Calculated properties

At the r²SCAN+rVV10 level, O6Pb3Se [Cmcm] shows a longest Se–X distance (X = first-shell neighbor) of 1.659 Å.
At the PBEsol level, LiLuO2 [R-3m] shows a cell volume per atom of 11 Å³ per atom.
At the GFN1-xTB (tight binding) level, 24R-carborundum [R3m] ((0001) plane strained biaxially by -0.75%) shows a theoretical band gap Eg of 2.1 eV. Measurements on unstrained SiC (24R, R3m) find a band gap of 2.73 eV (indirect, exciton energy gap, free-exciton binding energy not added, low temperature, optical absorption and luminescence).
At the PBEsol level, FPSn2 [Pmn2_1] shows a directionally averaged hole effective mass (harmonic mean) of 0.469 mₑ.